We ran r2SCAN on a (0001) slab of hexagonal LiBC in P63/mmc, no. 194 and found that its surface energy is 1.25 J/m2.
We ran r2SCAN on the (110) surface of VO2F in Cc (remark: may be polar) and found that its surface energy is 0.34 J/m2.
When a (11-22) slab of hexagonal AuBe2 in P63/mmc, no. 194 is calculated with r2SCAN, the surface energy is 1.57 J/m2.
We ran r2SCAN+rVV10 on the (110) surface of LiSrBeSi in Cmcm and found that its surface energy is 0.46 J/m2.
We ran r2SCAN on a (221) slab of orthorhombic Zr4BeB7 in Cmm2, no. 35 and found that its surface energy is 2.91 J/m2.
When a (110) slab of tetragonal Ta3B2 in P4/mbm, no. 127 is calculated with r2SCAN, the surface energy is 3.57 J/m2.
When the (11-26) surface of NaSnBr3 in R3c is calculated with r2SCAN+rVV10, the surface energy is 0.21 J/m2.
When a (211) slab of cubic AgO in Pm-3n, no. 223 is calculated with r2SCAN (remark: perhaps lowered by a distortion), the surface energy is 0.69 J/m2.
We ran r2SCAN on a (11-21) slab of trigonal BiCu2BS4 in P3121, no. 152 and found that its surface energy is 0.35 J/m2.
We ran r2SCAN on the (10-14) surface of MnFeTi2O6 in R3 (remark: may be polar) and found that its surface energy is 1.48 J/m2.
When a (101) slab of monoclinic Y2Sc2Te3Se2S2 in P2/m, no. 10 is calculated with r2SCAN, the surface energy is 0.33 J/m2.
When the (110) surface of HgSe2 in Pa-3 is calculated with r2SCAN+rVV10, the surface energy is 0.38 J/m2.
When the (010) surface of Sr4Ta3VO12 in C2/m is calculated with r2SCAN, the surface energy is 1.28 J/m2.
We ran r2SCAN+rVV10 on a (21-31) slab of hexagonal KTaSe3 in P63/mmc, no. 194 and found that its surface energy is 0.25 J/m2.
We ran r2SCAN on a (110) slab of tetragonal AgBS2 in I-42d, no. 122 and found that its surface energy is 0.20 J/m2.
When a (100) slab of cubic HgZn7Te8 in F-43m, no. 216 is calculated with r2SCAN, the surface energy is 0.41 J/m2.